AgF6GaRb2 in Fm-3m was studied in r²SCAN (remark: without LO-TO splitting), where its highest zone-center phonon equals 545 cm-1.
Within r²SCAN, CrO4Pd in Cmmm (remark: without LO-TO splitting) is found to have a highest zone-center phonon of 727 cm-1.
Within r²SCAN, MoO3 in P4/nmm (remark: has imaginary modes; without LO-TO splitting) is found to have a highest zone-center phonon of 1005 cm-1. Experiment gives MoO3 (Pnma) a highest zone-centre phonon of 1000 cm⁻¹ (298 K, b_u Mo-O1 stretch, infrared spectroscopy).
Within r²SCAN, albite AlNaO8Si3 (remark: without LO-TO splitting) is found to have a highest zone-center phonon of 1167 cm-1.
AgGeS2 in Pmn21 was studied in r²SCAN (remark: has imaginary modes; without LO-TO splitting), where its highest zone-center phonon equals 381 cm-1.
Within r²SCAN, L21 AlPd2Sc (remark: without LO-TO splitting) is found to have a highest zone-center phonon of 270 cm-1.
Within r²SCAN, HfMgO6W in P42nm (remark: without LO-TO splitting) is found to have a highest zone-center phonon of 883 cm-1.
Mg2S8TiY3 in R-3m was studied in r²SCAN (remark: without LO-TO splitting), where its highest zone-center phonon equals 360 cm-1.
BaBiO5V in P-1 was studied in r²SCAN (remark: without LO-TO splitting), where its highest zone-center phonon equals 882 cm-1.
Within r2SCAN+rVV10, Pt2S3Se in C2/m (remark: without LO-TO splitting) is found to have a highest zone-center phonon of 348 cm-1.
Within r2SCAN+U, FO5V3 in Pmn21 (remark: without LO-TO splitting) is found to have a highest zone-center phonon of 758 cm-1.
Co3LaO6 in C2/m was studied in r2SCAN+U (remark: without LO-TO splitting), where its highest zone-center phonon equals 657 cm-1.
Within r²SCAN, Au2BaGeS4 in C2221 (remark: without LO-TO splitting) is found to have a highest zone-center phonon of 377 cm-1.
Within r²SCAN, AgAsF6 in Fm-3m (remark: has imaginary modes; without LO-TO splitting) is found to have a highest zone-center phonon of 661 cm-1.
LuAgSe2 in P212121 was studied in r²SCAN (remark: without LO-TO splitting), where its highest zone-center phonon equals 205 cm-1.
Within r²SCAN, LaLiO12P4 in C2/c (remark: without LO-TO splitting) is found to have a highest zone-center phonon of 1309 cm-1.